First-principles data

## a-Al$_{2}$O$_{3}$ (7.2 OH/nm²), Co atom (bonded to 7 C) of intact adsorbed CoCp(CO)2, coverage 0.90 per nm²
r2SCAN+rVV10 results
remark: one small patch, and a learned potential made the glass; the surface is metastable, as it has a lower form
shortest bond length Co-C: 1.70 Å
longest bond length Co-C: 2.09 Å
height above the adsorbate-free surface's top heavy atom: 1.4 Å

## Nb (space group Im$\bar{3}$m, cubic), in shear on (001) along [100], other stresses relaxed
DFT (PBEsol) results
remark: not checked against measurements; the crystal gives way abruptly
engineering shear strain at the peak stress: 29.8 %

## clean TiN (100) facet, inhibitor layer of butylsilane (bound by SiH3(nBu) → SiC4H11* + ½ H2), 1.78 nm² cell
RPBE//r2SCAN+rVV10 results
remark: r2SCAN+rVV10 missed its lab check on layers' densities and losses; its electronic state is in doubt; the full layer is unfavourable at 200 °C and 100 Pa
saturation coverage (until sites run out or further molecules gain over 0.5 eV less than the first): 3.9 molecules per nm²

## a bilayer of α-In2Se3 (fourfold side up) on α-In2Se3 (fourfold side down) in AbBcA AcBbA stacking, sites lettered from the bottom, anions in capitals
DFT-LDA results
remark: not checked against measurements; a layer's own planes slip at some shifts, so it may keep its form only by symmetry
energy relative to AbBcA BaCcB stacking: 101.87 meV per unit cell
interlayer spacing between the facing atomic planes: 3.727 Å

## loss of one Br atom from adsorbed SiH$_{2}$Br to the surface, forming SiH$_{2}$* and Br*, on Si-terminated Mo$_{3}$Si(110)
optB88-vdW//rev-vdW-DF2 results
remark: not checked against measurements
reaction energy (each species adsorbed separately): -0.17 eV

## intermediate in the aqueous oxidation of the Si-Si bond of Si(SiH3)(OH)2-SiH3 (a cluster model of silicon) by H2O2 with HF, 3 further explicit waters, etchant at 1 mol/L, its parts already together, multistep oxidation; at this point: adduct
B3LYP-D4/C-PCM results
Si-Si distance (bond to the leaving group): 2.373 Å

## gas-phase dissociation Zr(OiPr)⁻ → Zr + OiPr⁻
ωB97M-V//ωB97X-D3(BJ) results
remark: not checked against measurements; an atom's spin-orbit lowering may be too small
dissociation energy at 0 K: 3.45 eV

## B-Ta2O5 (space group C2/c), Si on O's site, on the 4e site with 2 Ta neighbours at a mean 1.91 Å
r2SCAN with HSE06 band edges results
remark: an unsure finite-size correction
zero phonon line (hole capture at charge +4): 3.38 eV
relaxation energy (hole capture at charge +4): 1.54 eV
mean phonon energy (hole capture at charge +4): 60 meV
lower bound on the Huang Rhys factor (hole capture at charge +4): 25.7
classical barrier to nonradiative capture (hole capture at charge +4): 0.55 eV
emission width at 300 K (hole capture at charge +4): 0.79 eV